{"compound": "Mn₃F₈·12H₂O", "space_group": "P1̄", "method": "r²SCAN+U+rVV10", "absolute difference between majority- and minority-spin VBM energies [eV]": 2.09, "opposite-spin CBM relative to the overall CBM [eV]": 1.97}
{"compound": "Ba₃Ag₂Au", "space_group": "Cmmm", "method": "r2SCAN meta-GGA", "L* (CIELAB colour)": 65, "a*": -3, "b* value": -16, "C*": 16}
{"compound": "NiPdPuO₆", "space_group": "P3̄1c", "method": "r²SCAN+U", "magnetic moment on the nickel atom [μB]": 1.68, "magnetic moment on the palladium atom [μB]": 0.05, "magnetic moment on the plutonium atom [μB]": 2.15, "magnetic moment on the oxygen atom [μB]": -0.05}
{"compound": "BiSc₂NbO₈", "space_group": "Cmmm", "method": "r2SCAN meta-GGA", "electron density-of-states effective mass [mₑ]": 0.67, "Nc at room temperature [cm⁻³]": 1.4e+19, "energy separation to the next conduction band [eV]": 2.90, "hole effective mass mp* [mₑ]": 2.0, "hole density-of-states effective mass [mₑ]": 1.9, "effective density of states for holes at room temperature [cm⁻³]": 6.6e+19}
{"compound": "BaCaTe₄", "space_group": "P4/nbm", "method": "r²SCAN+rVV10", "K0 [GPa]": 37}
{"compound": "C₂₈H₁₂F₄N₄O₂S₂", "space_group": "P1̄", "method": "r²SCAN with spin–orbit coupling", "spin-orbit-induced spin splitting in the valence band [meV]": 0.00, "linear-in-k valence-band spin-splitting parameter [eV Å]": 0.00, "magnitude of the conduction-band spin splitting [meV]": 0.00, "conduction-band spin-splitting coefficient α [eV Å]": 0.00}
{"compound": "Cs₂CuVSe₄", "space_group": "Fddd", "method": "r²SCAN+rVV10", "energy above the convex hull [meV atom⁻¹]": 0.0, "crystal binding energy relative to isolated atoms [eV atom⁻¹]": 3.78, "ρ_calc [g/cm3]": 4.59}
{"compound": "SrHfRh", "space_group": "P4/nmm", "method": "r2SCAN meta-GGA", "intensity reflection coefficient at 450 nm [%]": 45, "intensity reflection coefficient at 550 nm [%]": 45, "intensity reflection coefficient at 633 nm [%]": 51, "intensity reflection coefficient at 650 nm [%]": 51}